When HfZr3N4 in P-6m2, no. 187 is calculated with PBEsol, the ΔE_f is -1.93 eV atom⁻¹.

When CeLaCu4 in F-43m, no. 216 is calculated with PBEsol, the ΔE_f is -0.03 eV atom⁻¹.

When a 2D slab of ScSbSe2Te is calculated with LDA, the ΔE_f is -0.79 eV atom⁻¹.

We ran LDA on 2H-WSSe and found that its ΔE_f is -0.82 eV atom⁻¹.